Simulation summary

Q: What does DFT-r2SCAN give for CsCoS2 in Immm (-1.5% biaxial strain in the (100) plane)?
A: The longest Co–X distance (X = first-shell neighbor) is 2.219 Å and the out-of-plane strain ε<sub>⊥</sub> for the (100) orientation is 0.777 %.

Task: estimate the r2SCAN+D3(BJ) result for BeCu<sub>2</sub>GeS<sub>4</sub> in Ama2 (remark: doubtful: it includes the strain energy of another functional's geometry).
Answer: formation enthalpy -0.64 eV atom⁻¹